Calculated properties

Crystal, Case, Theory, Remark, Result
the reaction Ru(CH2CHCH2)2(cod)* → Ru(CH2CHCH2)(CH2CCH2)(cod)* + H* on Ru(0001), "cod: 1,5-cyclooctadiene", rev-vdW-DF2, this method missed its lab check; it probably has a faster way to split, "energy barrier for the surface reaction from the adsorbed initial state 0.35 eV; apparent activation barrier, referenced to the gas-phase reactant -1.12 eV"
"loss of one F atom from adsorbed SiF3 to the Mo(111) surface, leaving SiF2* and F*", -, RPBE//rev-vdW-DF2, -, energy barrier for the surface reaction from the adsorbed initial state 0.41 eV